Calculated properties

1. bare anatase TiO2(101) slab, ordered monolayer of the thiol C12H26S (R-SH → RS* + H*, R = dodecyl, H* on a surface anion), surface density 5.17 molecules per nm², 2 in each cell: rev-vdW-DF2 (remark: this kind of calculation missed its lab check; such changes were mostly too negative; protons moved, so the layer isn't quite the equation's product) vacuum level shift ΔE_vac on coating, excluding band bending -1.29 eV
2. clean Cu(111), ordered monolayer of the phosphonic acid C12H24F3O3P (R-PO(OH)2 → RPO3H* + ½ H2, R = 12,12,12-trifluorododecyl), surface density 3.64 molecules per nm², 1 in each cell: optB88-vdW on rev-vdW-DF2 geometries (remark: this kind of calculation missed its lab check; such changes were mostly too negative; noisy by about 0.05 eV) change in work function after coating (Δφ) 0.35 eV
3. clean Mo(110), ordered monolayer of the alkyne C6H10 (R-C≡CH → RCC* + ½ H2, R = butyl), surface density 3.58 molecules per nm², 1 in each cell: optB88-vdW on rev-vdW-DF2 geometries (remark: this kind of calculation missed its lab check; such changes were mostly too negative; noisy by about 0.05 eV) change in work function after coating (Δφ) -0.85 eV
4. pristine m-HfO2(001), ordered monolayer of the thiol C12H23F3S (R-SH → RS* + H*, R = 12,12,12-trifluorododecyl, H* on a surface anion), surface density 2.53 molecules per nm², 2 in each cell: r2SCAN+rVV10 on rev-vdW-DF2 geometries (remark: this kind of calculation missed its lab check; such changes were mostly too negative; includes a rearrangement of the surface) vacuum level shift ΔE_vac on coating, excluding band bending -0.25 eV